DFT results

Task: estimate the r2SCAN result for a Zn atom (bonded to 4 O; 3.58 Å from the defect) at an O vacancy holding one H (charge -1; as H on metal; the missing O was bonded to 1 Ga and 2 Zn; nearest metals Zn at 1.3 Å, Zn at 2.0 Å, Ga at 2.7 Å, Ga at 3.2 Å and Ga at 3.4 Å) in non-crystalline Ga-Zn oxide of metal composition Ga:Zn = 1:2 (remark: such values missed their lab check; a learned potential made the glass; metals trap two of the electrons, and in HSE06 such forms are almost never as stable as charge +1).
Answer: ⁶⁷Zn NMR quadrupolar coupling parameter C_Q -19.1 MHz and EFG asymmetry parameter η 0.74

Task: estimate the r2SCAN result for a Zn atom (bonded to 4 O at 1.88 to 1.97 Å) in non-crystalline In-Zn oxide of metal composition In:Zn = 1:5 (defect-free, quenched sample 4) (remark: such values missed their lab check; a learned potential made the glass).
Answer: ⁶⁷Zn NMR quadrupolar coupling parameter C_Q -11.4 MHz and EFG asymmetry parameter η 0.34